First-principles data

We ran r2SCAN+rVV10 on the reaction SiH2(g) + H* → SiH3* (insertion in a surface bond) at a surface Si atom on H-passivated 4H-SiC(0001) (0.98 nm² surface cell) (remark: not checked against measurements; a structure isn't fully relaxed) and found that its energy of reaction, from isolated reactants to product is -0.98 eV.